Simulation summary

r²SCAN+D4 predicts that trigonal Li$_4$Cu$_2$Te$_3$ (P$\bar{3}$m1, No. 164) has a net magnetic moment μ of 0.00 μ_B/atom.
PBEsol predicts that cubic Sc$_2$Pt$_6$B (Fm$\bar{3}$m, No. 225) has a net magnetic moment μ of 0.00 μ_B/atom.
r2SCAN predicts that Al3Si2 (R-3m) has a net magnetic moment μ of 0.00 μ_B/atom.
r2SCAN predicts that rhombohedral Mg$_3$Zr$_4$NbN$_8$ (R$\bar{3}$m, No. 166) has a net magnetic moment μ of 0.00 μ_B/atom.
r²SCAN+U gives Ba3Ni2O6 (R-3c) (remark: the magnetic order is undecided) a net magnetic moment μ of 0.18 μ_B/atom.
r2SCAN predicts that YGe4 (Cmmm) has a net magnetic moment μ of 0.00 μ_B/atom.
r²SCAN+rVV10 predicts that monoclinic ZrSnSi$_2$Se$_6$ (C2, No. 5) has a net magnetic moment μ of 0.00 μ_B/atom.
r²SCAN+U gives tetragonal Li$_2$MnF$_4$ (P4$_1$22, No. 91) (remark: the magnetic order is undecided) a net magnetic moment μ of 0.71 μ_B/atom.
r2SCAN predicts that cubic Ti$_3$ZnN (Pm$\bar{3}$m, No. 221) has a net magnetic moment μ of 0.00 μ_B/atom.
r2SCAN predicts that BeB2C2 (Pbcn) has a net magnetic moment μ of 0.00 μ_B/atom.
r²SCAN+rVV10 predicts that tetragonal Mn$_2$MoGe (I4/mmm, No. 139) has a net magnetic moment μ of 0.00 μ_B/atom.
r²SCAN+rVV10 predicts that trigonal Ba$_5$Sn$_6$O$_{15}$ (P$\bar{3}$m1, No. 164) has a net magnetic moment μ of 0.00 μ_B/atom.
r2SCAN gives rhombohedral CuAl$_4$As$_2$ (R$\bar{3}$m, No. 166) a net magnetic moment μ of 0.00 μ_B/atom.
r2SCAN predicts that orthorhombic Rb$_2$CdZn$_4$As$_4$ (Cmcm, No. 63) has a net magnetic moment μ of 0.00 μ_B/atom.
HSE06 predicts that orthorhombic ordered Ba$_{0.5}$Sr$_{0.5}$Cu$_2$O$_4$ (Cmmm, No. 65) has a net magnetic moment μ of 0.00 μ_B/atom.
r2SCAN gives cubic Ti$_3$Co$_2$Cd (Fd$\bar{3}$m, No. 227) a net magnetic moment μ of 0.00 μ_B/atom.